{"formula": "hexagonal CsBaSb (cesium barium antimonide)", "sg": "P63/mmc", "case": "temperature: 300", "xc": "Boltzmann equation in PET-MAD, on a structure that the potential relaxed and DFT didn't", "mean lattice thermal conductivity κ_L at room temperature (BTE, machine learning potential) [W/m·K]": 1.04, "lattice thermal conductivity along the most conductive direction at room temperature from the Boltzmann transport equation with a machine-learned potential [W/m·K]": 1.04, "lowest directional lattice thermal conductivity at room temperature from the Boltzmann transport equation with a machine-learning interatomic potential [W/m·K]": 1.03, "max-to-min anisotropy ratio of the phonon thermal conductivity at room temperature from BTE calculations with a machine-learned force field": 1.01, "direction-averaged LTC in the isotopically pure limit at room temperature (MLP-based phonon BTE) [W/m·K]": 1.04, "average phonon linewidth-to-frequency ratio at room temperature from the Boltzmann transport equation with a machine-learned interatomic potential [%]": 3.7}
{"formula": "NaHS", "sg": "R3m", "xc": "HSE06", "calculated band gap [eV]": 4.38}
{"formula": "orthorhombic SrCdZnO3 (strontium cadmium zinc oxide)", "sg": "Cmcm", "xc": "r2SCAN", "heat of formation [eV per atom]": -1.85}
{"formula": "tetragonal LaReCN2", "sg": "P4/mmm", "xc": "r2SCAN", "mean atomic volume [Å³ per atom]": 12.7}
{"formula": "ZrHCl", "sg": "R-3m", "xc": "r2SCAN+rVV10", "mean atomic volume [Å³ per atom]": 15.2}
{"formula": "monoclinic Ca4Si9O19F6", "sg": "P2", "xc": "r2SCAN", "ε(0)": 6.7}
{"formula": "orthorhombic Pd2Ga intermetallic", "sg": "Pnma", "xc": "r2SCAN", "crystallographic density D_x [g/cm3]": 10.71, "energy relative to the most stable decomposition products [meV atom⁻¹]": -35, "cohesive energy of the solid [eV per atom]": 4.32, "DOS(E_F) [per eV per atom]": 0.40}
{"formula": "LiZn6Al", "sg": "Fm-3m", "xc": "anisotropic Eliashberg theory in PBEsol", "critical temperature within the anisotropic Migdal–Eliashberg formalism [K]": 0.9}
{"formula": "SrS2", "sg": "I4/mcm", "xc": "Boltzmann equation in PBEsol", "average phonon thermal conductivity at room temperature from Boltzmann transport with the PBEsol functional [W/m·K]": 4.07}
{"formula": "TeO3", "sg": "R-3c", "xc": "r2SCAN", "Fröhlich α_e": 1.48, "E_b of the large electron polaron [meV]": 105.6, "Fröhlich coupling constant for holes": 4.49, "large hole polaron binding energy [meV]": 335.7, "average energy of the polar LO modes [meV]": 70, "high-frequency dielectric constant ε_∞ used in the polaron model": 4.54}
{"formula": "tetragonal Pd4Cu3In intermetallic", "sg": "I4/mmm", "xc": "r2SCAN", "heat of formation [eV per atom]": -0.30}
{"formula": "rhombohedral KLuO2 (potassium lutetium oxide)", "sg": "R-3m", "case": "gap: HSE06, wavelength: 589, thickness: 500", "xc": "r2SCAN with independent particles and HSE06's gap, where absorption reaches 1 per μm", "photon energy at α = 1 × 10⁴ cm⁻¹ [eV]": 5.49}
{"formula": "monoclinic La5Ru2 intermetallic", "sg": "C2/c", "xc": "r2SCAN", "crystallographic density D_x [g/cm3]": 7.06, "energy relative to the most stable decomposition products [meV atom⁻¹]": 6, "cohesive energy of the solid [eV per atom]": 4.89, "DOS(E_F) [per eV per atom]": 0.95}
{"formula": "orthorhombic Zr2SeS2", "sg": "Immm", "xc": "r2SCAN", "total magnetic moment per atom [μB per atom]": 0.00}
{"formula": "RbAlF4", "sg": "Ima2", "xc": "HSE06", "calculated minimum vertical gap between the valence and conduction bands [eV]": 9.45}
{"formula": "cubic Cs2InGaBr6 (cesium indium gallium bromide)", "sg": "Fm-3m", "xc": "r2SCAN+rVV10", "total magnetic moment per atom [μB per atom]": 0.00}
{"formula": "Ta2BeGe2", "sg": "P4/mbm", "xc": "PBEsol", "total magnetic moment per atom [μB per atom]": 0.00}
{"formula": "BeCO3·H2O", "sg": "P1", "xc": "HSE06", "calculated minimum vertical gap between the valence and conduction bands [eV]": 7.79}
{"formula": "trigonal HoCuSnCl6 (holmium copper tin chloride)", "sg": "P3", "xc": "r2SCAN", "ε(0)": 11.9}
{"formula": "orthorhombic PdCd2 intermetallic", "sg": "Pnma", "xc": "r2SCAN", "mean atomic volume [Å³ per atom]": 18.2}
{"formula": "InAlSe3", "sg": "R3m", "xc": "r2SCAN", "crystallographic density D_x [g/cm3]": 4.80, "energy relative to the most stable decomposition products [meV atom⁻¹]": 38, "cohesive energy of the solid [eV per atom]": 3.54}
{"formula": "γ-In2S3", "sg": "P-3m1", "xc": "r2SCAN+rVV10", "heat of formation [eV per atom]": -0.74, "expt.": "In2S3 (I41/amd): formation enthalpy -355.8 kJ/mol, or -0.7375 eV/atom (298 K)"}
{"formula": "NaGeAsTe3", "sg": "P3m1", "xc": "r2SCAN+rVV10", "crystallographic density D_x [g/cm3]": 5.54, "energy relative to the most stable decomposition products [meV atom⁻¹]": 53, "cohesive energy of the solid [eV per atom]": 2.91}
{"formula": "orthorhombic CsCuSe (cesium copper selenide)", "sg": "Cmcm", "xc": "DD-r2SCANH with spin-orbit coupling", "smallest vertical gap relative to the band gap E_g, both from DD-r2SCANH [eV]": 0.00}
{"formula": "cubic AcCuO3 (actinium copper oxide)", "sg": "Pm-3m", "xc": "PBEsol", "heat of formation [eV per atom]": -2.10}
{"formula": "Ag2GeWO6", "sg": "R3", "xc": "r2SCAN", "electronic dielectric permittivity ε_el (r2SCAN meta-GGA)": 5.30}
{"formula": "cubic La4Rh3 intermetallic", "sg": "I-43d", "xc": "a learned potential, quasi-harmonic to first order, on a structure that the potential relaxed and DFT didn't", "average linear thermal expansion coefficient at room temperature (machine-learning potential) [×10⁻⁶ K⁻¹]": 11.0, "average linear CTE (300–1000 K, MLIP) [×10⁻⁶ K⁻¹]": 11.2, "Grüneisen γ (300 K, ML potential)": 1.43, "MLIP-predicted isochoric thermal pressure coefficient at room temperature [MPa/K]": 2.29, "lattice thermal expansion coefficient (1/a)(da/dT) at room temperature with an ML potential [×10⁻⁶ K⁻¹]": 11.0, "linear thermal expansion coefficient along the b axis at room temperature from a machine-learned potential [×10⁻⁶ K⁻¹]": 11.0}
{"formula": "orthorhombic Rb2MgSiSe4", "sg": "Fddd", "xc": "r2SCAN+rVV10", "crystallographic density D_x [g/cm3]": 3.61, "energy relative to the most stable decomposition products [meV atom⁻¹]": -10, "cohesive energy of the solid [eV per atom]": 3.63}
{"formula": "tetragonal BS4", "sg": "I41/amd", "xc": "r2SCAN+rVV10", "mean atomic volume [Å³ per atom]": 21.5}
{"formula": "MgGeN2", "sg": "Pmc21", "xc": "HSE06", "total magnetic moment per atom [μB per atom]": 0.00}
{"formula": "tetragonal CaH (calcium hydride)", "sg": "P4/nmm", "xc": "anisotropic Eliashberg theory in r2SCAN", "anisotropic Migdal–Eliashberg critical temperature T_c calculated with r²SCAN [K]": 0.0}
{"formula": "trigonal CaCd2P2 (calcium cadmium phosphide)", "sg": "P-3m1", "xc": "r2SCAN", "bulk modulus K [GPa]": 62}